DFT results

Within SCAN, β-N₄Si₃ [P6₃/m] (P63/m symmetry prior to optimization) (remark: doubtful: it includes the strain energy of another functional's geometry) is found to have a ΔE (vs. P31c phase) of -3.28 meV/atom. γ-Ge₃N₄ [Fd3̄m] was studied in DFT (LDA), where its ΔE (vs. P31c phase) equals 13.31 meV/atom.